{"compound": "clean molybdenum (110) surface", "system": "Mo(CO)6 adsorbed on a full inhibitor layer of trimethoxy(phenyl)silane (bound by SiPh(OMe)3 → SiC9H13O3* + ½ H2; 1.3 per nm²), less one molecule per cell,, supercell area of 1.54 nm²", "method": "optB88-vdW//r²SCAN+rVV10", "remark": "not checked against measurements; the adsorbed molecule has taken so much charge that it has all but reacted", "E_ads of the molecule (negative = bound) [eV]": -4.60}
{"compound": "beta-Si3N4 (0001) with 6.0 OH and 6.0 NH groups per nm²", "system": "bis(acetylacetonato)dioxomolybdenum adsorbed, supercell area of 1.50 nm²", "method": "optB88-vdW//r²SCAN+rVV10", "remark": "not checked against measurements; the slab has a lower form", "E_ads of the molecule (negative = bound) [eV]": -1.55}
{"compound": "pristine TiN(100)", "system": "tricarbonyl(trimethylenemethane)ruthenium adsorbed on a full inhibitor layer of acetylacetone (enol) (bound by Hacac → C5H7O2* + ½ H2; 3.4 per nm²), supercell area of 1.78 nm²", "method": "optB88-vdW//r²SCAN+rVV10", "remark": "not checked against measurements; its electronic state is in doubt", "E_ads of the molecule (negative = bound) [eV]": -0.58}
{"compound": "OH-terminated amorphous SiO2 (4.1 OH nm⁻²)", "system": "Mo(CO)6 adsorbed on a full inhibitor layer of benzotriazole (bound by benzotriazole + OH* → C6H4N3* + H2O; 2.1 per nm²), less one molecule per cell,, supercell area of 1.45 nm²", "method": "HSE06-D3(BJ)//r²SCAN+rVV10", "remark": "not checked against measurements; one patch of a glass that a learned potential made; the reference layer relaxed to a lower form; the slab has a lower form", "E_ads of the molecule (negative = bound) [eV]": -0.66}
{"compound": "clean copper (111) surface", "system": "tricarbonyl(trimethylenemethane)ruthenium adsorbed on a full inhibitor layer of trichloro(propyl)silane (bound by Si(nPr)Cl3 → SiC3H7Cl2* + Cl*; 2.0 per nm²), supercell area of 1.48 nm²", "method": "rev-vdW-DF2//r²SCAN+rVV10", "remark": "not checked against measurements", "E_ads of the molecule (negative = bound) [eV]": -0.47}
{"compound": "clean ruthenium (0001) surface", "system": "tetrakis(tert-butoxo)hafnium adsorbed on a full inhibitor layer of (dimethylamino)trimethylsilane (bound by SiMe3(NMe2) → SiC5H14N* + ½ H2; 1.9 per nm²), supercell area of 1.57 nm²", "method": "optB88-vdW//r²SCAN+rVV10", "remark": "not checked against measurements", "E_ads of the molecule (negative = bound) [eV]": -0.79}
{"compound": "clean cobalt (0001) surface", "system": "tricarbonyl(trimethylenemethane)ruthenium adsorbed on a full inhibitor layer of aniline (bound by aniline → C6H6N* + ½ H2; 2.0 per nm²), less one molecule per cell,, supercell area of 1.47 nm²", "method": "r²SCAN+rVV10", "remark": "not checked against measurements", "E_ads of the molecule (negative = bound) [eV]": -0.57}
{"compound": "OH-terminated amorphous Al2O3 (7.2 OH nm⁻²)", "system": "tetrakis(dimethylamido)hafnium adsorbed on a full inhibitor layer of bis(dimethylamino)dimethylsilane (bound by SiMe2(NMe2)2 + H* → SiC4H12N* + C2H7N; 1.8 per nm²), supercell area of 1.11 nm²", "method": "rev-vdW-DF2//r²SCAN+rVV10", "remark": "not checked against measurements; one patch of a glass that a learned potential made; the slab has a lower form", "E_ads of the molecule (negative = bound) [eV]": -0.55}
{"compound": "hydroxylated monoclinic ZrO2(-111) facet bearing 4.5 bridging OH groups per square nanometer", "system": "H2 adsorbed on a full inhibitor layer of 3-hexyne (bound by hexyne + H* → C6H11*; 3.0 per nm²), supercell area of 1.33 nm²", "method": "optB88-vdW//r²SCAN+rVV10", "remark": "r2SCAN+rVV10 missed its lab check on layers' densities and losses", "E_ads of the molecule (negative = bound) [eV]": -0.07}
{"compound": "bare Si(100), with buckled dimers (p(2×2))", "system": "PH3 adsorbed, 1.18 nm² cell", "method": "rev-vdW-DF2//r²SCAN+rVV10", "remark": "this method missed its lab check on desorption", "E_ads of the molecule (negative = bound) [eV]": -1.13}
{"compound": "amorphous HfO2 with 6.7 OH per nm²", "system": "tetrakis(dimethylamido)hafnium adsorbed on a full inhibitor layer of pyrrole (bound by pyrrole + OH* → C4H4N* + H2O; 3.3 per nm²), less one molecule per cell,, 1.19 nm² cell", "method": "HSE06-D3(BJ)//r²SCAN+rVV10", "remark": "not checked against measurements; one patch of a glass that a learned potential made", "E_ads of the molecule (negative = bound) [eV]": -1.41}
{"compound": "OH-terminated amorphous TiO2 (4.1 OH nm⁻²)", "system": "tricarbonyl(trimethylenemethane)ruthenium adsorbed on a full inhibitor layer of ethanol (bound by EtOH + OH* → C2H5O* + H2O; 4.1 per nm²), less one molecule per cell,, supercell area of 1.46 nm²", "method": "ωB97M-V//r²SCAN+rVV10", "remark": "not checked against measurements; one patch of a glass that a learned potential made", "E_ads of the molecule (negative = bound) [eV]": -0.71}